Calculated properties

compound & symmetry & case & method & remark & result \\
\hline
loss of one H atom from adsorbed SiH$_3$F to the Ir(211) surface, leaving SiH$_2$F* and H* & - & - & optB88-vdW//rev-vdW-DF2 & the same calculation in rev-vdW-DF2 missed its lab check; it probably has a faster way to split; no saddle was found on the path & energy of the proposed path's top above the adsorbed reactant 0.01 eV; energy of the proposed path's top relative to the gas-phase reactant -0.38 eV \\
otherwise H-saturated Si(001)(2×1) containing rebonded SB steps & - & reaction Si2H6(g) → Si2H5* + H* (dissociative adsorption; Si2H5 goes to the Ge atom and H to the Si atom) at two neighbouring rebonded atoms at a step's foot (bare Si and bare Ge), 4.73 nm² cell & transition-state theory on rev-vdW-DF2//r2SCAN+rVV10 & r2SCAN+rVV10 missed its lab check on barriers & log10 of the rate of crossing the barrier in s⁻¹ (from the gas at 1 Torr, per free site, 800 °C) 4.6; log10 of the rate of crossing the barrier in s⁻¹ (from the gas at 1 Torr, per free site, 1000 °C) 4.2; log10 of the rate constant of crossing the barrier in s⁻¹ (from the adsorbed state, 400 °C) 11.6; log10 of the rate constant of crossing the barrier in s⁻¹ (from the adsorbed state, 600 °C) 11.8; log10 of the rate constant of crossing the barrier in s⁻¹ (from the adsorbed state, 800 °C) 11.8; log10 of the rate constant of crossing the barrier in s⁻¹ (from the adsorbed state, 1000 °C) 11.9 \\
clean Si(001)-2×1 & - & reaction Si4H10(g) → Si2H5* + Si2H5* (dissociative adsorption; the two halves go to facing atoms of two dimer rows) at whichever two nearby dimer atoms give the lowest path (bare Si and bare Si), 2.36 nm² cell & r2SCAN+rVV10 & this method missed its lab check on barriers; a lower path may exist; a state with two lone dangling bonds may have a lower, spin-polarized form & activation barrier (from the adsorbed state) 0.49 eV; transition-state energy (relative to the separated reactants) -0.49 eV; reverse barrier 2.07 eV; overall barrier (largest rise from any state to a later one) 0.49 eV \\
a-Si$_3$N$_4$ with 4.3 NH$_2$/nm² and 4.3 NH/nm² & - & Mo(CO)6 adsorbed on a full inhibitor layer of butyltrihydroxysilane (bound by Si(nBu)(OH)3 + NH2* → SiC4H11O3* + NH3; 3.4 per nm²), less one molecule per cell,, 1.16 nm² cell & transition-state theory on ωB97M-V//r2SCAN+rVV10 & not checked against measurements; one patch of a glass that a learned potential made; the reference layer relaxed to a lower form; the slab has a lower form; with estimated vibrations & Arrhenius activation energy of molecular desorption (250 °C) 0.77 eV; log10 of the rate constant of molecular desorption in s⁻¹ (150 °C) 7.2; log10 of the rate constant of molecular desorption in s⁻¹ (250 °C) 9.0; log10 of the rate constant of molecular desorption in s⁻¹ (350 °C) 10.2 \\
monoclinic HfO2 & P21/c & Rh on Hf's site, with the pure elements as reservoirs & hybrid DFT (HSE06) & a hybrid suits this metal reservoir poorly; not checked against measurements & formation energy with Fermi level in mid gap 8.94 eV; most stable charge with Fermi level in mid gap -1 e; formation energy with Fermi level at valence band top (charge +3) 8.21 eV; formation energy with Fermi level at valence band top (charge +1) 9.13 eV; formation energy with Fermi level at valence band top (charge 0) 10.00 eV; formation energy with Fermi level at valence band top (charge -1) 11.79 eV \\
cubic SrTiO$_3$ & Pm-3m, no. 221 & Mg$_{\mathrm{Ti}}$ defect & hybrid DFT (HSE06) & the host's gap is unsure & transition level above valence band (0/-2) 0.54 eV; transition level below conduction band (0/-2) 2.79 eV \\
self-trapped holes (a peroxide at charge +2) in amorphous In-Ga-Zn oxide (In:Ga:Zn = 3:2:1) & - & on atoms within a few Å of an O site at the top of the valence band, originally bonded to Zn at 1.90 Å, Ga at 1.90 Å, Zn at 1.97 Å, In at 2.18 Å & DD-PBE0 & a learned potential made the glass; not checked against measurements, and a related check on crystals missed; a single hole may be bound too weakly; one site in one model; includes a lasting rearrangement of the glass & transition level below conduction band (+2/+1) 1.73 eV; transition level below conduction band (+1/0) 2.05 eV; transition level above valence band (+2/+1) 1.51 eV; transition level above valence band (+1/0) 1.20 eV \\
Zn/Sn co-substituted wurtzite AlN with cation-site fractions of 12.5% Zn and 12.5% Sn & - & stress-free, one quasi-random Al36Zn6Sn6N48 cell & DFT (r2SCAN) & the same calculation in r2SCAN+rVV10 missed its lab check & optical permittivity perpendicular to c 4.76; optical permittivity along c 5.02 \\
bare Ru(0001) & - & tetrakis(ethylmethylamido)hafnium adsorbed on a full inhibitor layer of trimethoxy(propyl)silane (bound by Si(nPr)(OMe)3 → SiC6H15O3* + ½ H2; 1.9 per nm²), less one molecule per cell,, 1.57 nm² cell & transition-state theory on rev-vdW-DF2//r2SCAN+rVV10 & not checked against measurements; the inhibitors move aside, over an unknown barrier; with estimated vibrations & Arrhenius activation energy of molecular desorption (250 °C) 1.68 eV; log10 of the rate constant of molecular desorption in s⁻¹ (150 °C) 3.8; log10 of the rate constant of molecular desorption in s⁻¹ (250 °C) 7.6; log10 of the rate constant of molecular desorption in s⁻¹ (350 °C) 10.2 \\
C-type Y$_2$O$_3$ & - & (V$_{\mathrm{O}}$ + V$_{\mathrm{O}}$) complex, in its lowest form at each charge & DFT (r2SCAN) & not checked against measurements & relaxation volume (charge -1, Fermi level at the valence band top) 4.2 Å³; relaxation volume (charge -1, Fermi level at the conduction band bottom) -0.1 Å³ \\
α-W & - & Mn$_{\mathrm{W}}$ defect & DFT (PBEsol) & a doubtful electronic state; this method missed its lab check & change in formation energy at a hydrostatic volume change of -1.5% -112 meV; change in formation energy at a hydrostatic volume change of +1.5% 100 meV; change in formation energy at -2% biaxial strain in the (110) plane -208 meV; change in formation energy at +2% biaxial strain in the (110) plane 125 meV; change in formation energy at -1% strain under uniaxial stress along [100] -38 meV; change in formation energy at +1% strain under uniaxial stress along [100] 26 meV \\
gaseous RhF2⁺ & - & triplet, cation of: rhodium difluoride & r2SCAN-D4//ωB97X-D3(BJ) & - & electronic energy of the quintet relative to the triplet 0.16 eV \\
C & Fd-3m, no. 227 & Ag$_{\mathrm{C}}$ defect & DFT (r2SCAN) & the spin is unsure & local moment on the Ag atom (charge -1, in its PAW sphere) 0.47 μB; local moment on the Ag atom (charge -2, in its PAW sphere) 0.25 μB \\
amorphous SiO$_2$ with 4.1 OH per 100 Å² of surface & - & reaction O-H* + WF6 → O-WF5* + HF at a full inhibitor layer of (dimethylamino)trimethylsilane (bound by SiMe3(NMe2) + H* → SiC3H9* + C2H7N; 2.8 per nm²), 1.45 nm² cell & rev-vdW-DF2//r2SCAN+rVV10 & not checked against measurements; one patch of a glass that a learned potential made; the slab has a lower form & transition-state energy (relative to the separated reactants) 1.73 eV; activation barrier (from the adsorbed state) 1.99 eV; shift of the transition-state energy by the inhibitor (inhibited less uninhibited surface, each at its best site) 1.53 eV; reaction energy (from the separated reactants to the adsorbed products) 0.71 eV; reaction energy (from the separated reactants to the separated products) 1.07 eV \\
the reaction Mo(OH)Cl4* → MoOCl4* + H* on Si-terminated hexagonal MoSi2(10-11) & - & - & harmonic transition-state theory on optB88-vdW//rev-vdW-DF2 & the same calculation in rev-vdW-DF2 missed its lab check on barriers; the surface itself rearranges & log10 of the forward rate constant in s⁻¹ (200 °C) 4.8; log10 of the forward rate constant in s⁻¹ (300 °C) 6.3; log10 of the forward rate constant in s⁻¹ (400 °C) 7.3; log10 of the backward rate constant in s⁻¹ (300 °C, per site at unit coverages) 1.1 \\
AlN(10-10) with every surface Al capped by one NH$_2$ and every surface N by one H & - & reaction N-AlEt2* + H → N-AlEt(CH2CH2)* + H2 (hydrogen abstraction by a radical; following N-H* + AlEt3 → N-AlEt2* + C2H6; the grafted Al is bonded to one N and one NH2 of the surface), 0.93 nm² cell & HSE06-D3(BJ)//r2SCAN+rVV10 & not checked against measurements; no other adsorption site was searched & adsorption energy before reaction (negative if bound) 0.06 eV \\
a-In-Zn-O (cation ratio In:Zn = 1:3) & - & O atom (bonded to 1 In and 3 Zn; 1.89 Å from the defect) at an O vacancy (charge +2; the missing O was bonded to 1 In and 3 Zn; nearest metals Zn at 2.0 Å, Zn at 2.3 Å, In at 2.6 Å, Zn at 2.7 Å and Zn at 3.3 Å) & DFT (r2SCAN) & such values missed their lab check; a learned potential made the glass & quadrupole coupling C_Q of ¹⁷O 2.26 MHz; field-gradient asymmetry η 0.30 \\
an isolated pair of neutral Ti and Ge atoms & - & lowest electronic state found, relative to the separate atoms & scalar-relativistic CCSD(T) & not checked against measurements & interaction energy (0.6 Å apart) 659.7 eV; interaction energy (0.7 Å apart) 392.7 eV; interaction energy (0.8 Å apart) 248.8 eV; interaction energy (0.9 Å apart) 160.4 eV; interaction energy (1 Å apart) 102.9 eV; interaction energy (1.1 Å apart) 65.95 eV \\
glassy InGaZnO$_4$ & - & O atom (bonded to 1 In and 3 Ga; 2.49 Å from the defect) at interstitial H (charge +1; as a hydroxyl; nearest metals Ga at 2.5 Å, Zn at 2.5 Å, Zn at 2.7 Å, Ga at 2.7 Å and Ga at 2.8 Å) & HSE06 on r2SCAN geometries & such values missed their lab check; a learned potential made the glass; includes a lasting rearrangement of the glass & quadrupole coupling C_Q of ¹⁷O -3.08 MHz \\
clean Cu(111) vs. methylated amorphous SiO$_2$ as a proxy for SiOCH, with Si-CH$_3$ and OH densities of 2.8 and 1.4 nm⁻² & - & initial uptake of RuO4 after the inhibitor benzenethiol (100 Pa; a full layer wherever it stays), precursor at 10 Pa & transition-state theory on r2SCAN+rVV10 (no better than guessing on published processes) & this method missed its lab check on sticking probabilities; first steps on ideal surfaces, not a film's selectivity; one patch of a glass that a learned potential made; the slab may have a lower form; this approach missed its lab check on selectivity; uptake on SiOCH may be too low & log10 of the uptake rate on Cu(111) over that on SiOCH (150 °C) 7.7; log10 of the uptake rate on Cu(111) over that on SiOCH (250 °C) 6.3; log10 of the uptake rate on Cu(111) over that on SiOCH (350 °C) 5.3 \\
4H-SiC & - & Co$_{\mathrm{i}}$ defect, 4H polytype, charge +1, spin 1, about C3v symmetry, nucleus: Si with 4 C at 1.86 to 1.93 Å and 1 Co at 2.52 Å, 2.52 Å from the atom with the most spin, mean of 3 alike & DD-PBE0 on HSE06 geometries & - & net spin on the atom (in its Voronoi cell) 0.002 electrons \\
aqueous equilibrium [CrO3F]⁻ + HF ⇌ [CrO2F2(OH)]⁻ & - & - & PBE0-D3(BJ)/SMD//B3LYP-D4 with 12 explicit outer waters & not checked against measurements, and ωB97M-V/SMD's mean absolute error on binding constants is 1.8 log units & log10 of the equilibrium constant at 25 °C -14.3 \\
wurtzite ZnO & P6$_3$mc, no. 186 & (V$_{\mathrm{Zn}}$ + Si$_{\mathrm{Zn}}$) complex, charge +1, spin 1/2, about C1 symmetry, nucleus: Zn with 4 O at 1.94 to 2.00 Å, 2.0 Å from the atom with the most spin, the higher in isotropic coupling's size of 2 such & r2SCAN on HSE06 geometries & - & quadrupole coupling eQVzz/h of ⁶⁷Zn 13.5 MHz; net spin on the atom (in its Voronoi cell) 0.012 electrons \\
substitutional N on the O site in amorphous Ga-Zn-O (Ga:Zn = 1:5) & - & at an O site originally bonded to Ga at 1.87 Å, Zn at 2.02 Å, Zn at 2.03 Å, Zn at 2.12 Å & DFT (r2SCAN) & a learned potential made the glass; not checked against measurements, and a related check on crystals missed; the RPA puts such levels lower in energy; one site in one model & transition level below conduction band (+1/-1) 0.95 eV \\
amorphous multicomponent oxide with In, Ga and Zn cations in a mole ratio of 1:3:2 & - & O atom (neighbours Ga at 1.83 Å (which has 4 O), Ga at 1.89 Å (4 O), Zn at 2.01 Å (4 O)), defect-free, quenched sample 4, 1 eV broadening, energy scale calibrated to ZnO's measured peak & LAK with a full core hole on r2SCAN geometries & not checked against measurements; a learned potential made the glass & peak cross-section of the O K-edge absorption (the only peak) 1.06 Mb \\
a-SiCN:H (39 at.% H, Si$_{36}$N$_{22}$C$_{28}$H$_{54}$) & - & reaction Si-CH3 + CH3OH → Si-OCH3 + CH4 of one molecule with one Si-CH3 bond, at the bond with the lowest transition state found & rev-vdW-DF2 on r2SCAN+rVV10 geometries & barely checked against measurements; the glass is a bond-switching model; probably about 0.2 eV too low, to judge by coupled cluster on molecules & activation barrier (from the molecule's lowest state beside the bond) 1.61 eV \\
the reaction RhO(acac)* → RhO* + acac* on Rh(111) & - & acac: acetylacetonate & optB88-vdW//rev-vdW-DF2 & the same calculation in rev-vdW-DF2 missed its lab check; DFT didn't follow the whole path & activation barrier from the adsorbed reactant 1.37 eV \\
bare TiN(100) versus amorphous Si3N4 with 4.3 NH2 and 4.3 NH per nm² & - & initial uptake of bis(cyclopentadienyl)ruthenium after the inhibitor pyridine (100 Pa; a full layer wherever it stays), precursor at 10 Pa & transition-state theory on r2SCAN+rVV10 (no better than guessing on published processes) & this method missed its lab check on sticking probabilities; first steps on ideal surfaces, not a film's selectivity; one patch of a glass that a learned potential made; the slab has a lower form; this approach missed its lab check on selectivity; uptake on TiN(100) may be too low & log10 of the uptake rate on TiN(100) over that on Si3N4 (150 °C) -18.1; log10 of the uptake rate on TiN(100) over that on Si3N4 (250 °C) -14.5; log10 of the uptake rate on TiN(100) over that on Si3N4 (350 °C) -12.0 \\
HCN/RhSi(011) (MnP-type, Si-terminated, axes b < a < c) & - & - & r2SCAN+rVV10//rev-vdW-DF2 & the same calculation in rev-vdW-DF2 missed its lab check & adsorption energy (negative if bound) -1.18 eV; formation energy (against CH4(g), NH3(g) and H2(g)) 2.41 eV \\
the gas-phase ligand exchange RhCl(CO)2 + AlH(CH3)2 → RhH(CO)2 + Al(CH3)2Cl & - & - & transition-state theory with Eckart tunneling on PBE0-D3(BJ)//ωB97X-D3(BJ) & not checked against measurements; in ωB97M-V at 300 °C it's limited by collisions, so only an upper bound; overstated, as the saddle lies below the reactants; the pair may be trapped as a complex & log10 of the rate constant in cm³ molecule⁻¹ s⁻¹ (100 °C, high-pressure limit) -9.5; log10 of the rate constant in cm³ molecule⁻¹ s⁻¹ (200 °C, high-pressure limit) -9.4; log10 of the rate constant in cm³ molecule⁻¹ s⁻¹ (300 °C, high-pressure limit) -9.4; log10 of the rate constant in cm³ molecule⁻¹ s⁻¹ (400 °C, high-pressure limit) -9.4 \\
wurtzite AlN with Sc on 41.7% of the cation sites, with the dopants filling whole columns along c & - & stress-free, Al28Sc20N48 cell, uniform polarization reversal through the layered hexagonal structure & r2SCAN+rVV10 & not checked against measurements & switching barrier 73.7 meV per formula unit; energy of the reversed state relative to the start, with the dopants left in place -0.1 meV per formula unit \\
hydroxylated (-111) surface of monoclinic ZrO$_2$, bearing 4.5 bridging OH groups per square nanometre & - & reaction O-H* + (O)2Zr(NMe2)2* → (O)3Zr(NMe2)* + HNMe2 (later ligand exchange; following O-H* + Zr(NMe2)4 → O-Zr(NMe2)3* + HNMe2 and then O-H* + O-Zr(NMe2)3* → (O)2Zr(NMe2)2* + HNMe2; the grafted Zr is bonded to four O of the surface), 1.33 nm² cell & HSE06-D3(BJ)//r2SCAN+rVV10 & not checked against measurements; the initial surface has a lower form & reaction energy (to the separated products, at the best site found) 0.85 eV \\